DFT results

With PBEsol, we obtain for TaVB$_4$ (Pmma) a bulk modulus of 306 GPa.
Calculations on quaternary Heusler CrFeCoGe (F-43m) with r²SCAN yield a bulk modulus of 201 GPa.
With PBEsol+D3, we obtain for MgSnCl6 (R-3) a bulk modulus of 38 GPa.
Calculations on IrSn (R$\bar{3}$m) with optB88-vdW yield a bulk modulus of 156 GPa.
With PBEsol, we obtain for Zr$_4$AuIn$_3$ (P4/mmm) a bulk modulus of 111 GPa.
Calculations on ScInSe$_3$ (R3m) (on the lattice of YInSe3) with rev-vdW-DF2 yield a bulk modulus of 20 GPa.
With MACE-MPA-0 (machine-learned potential), we obtain for MoPt$_2$Al$_4$ (R$\bar{3}$m) a bulk modulus of 179 GPa.
Calculations on BaScSiF (P4/nmm) with SevenNet-0 (machine-learned potential) yield a bulk modulus of 47 GPa.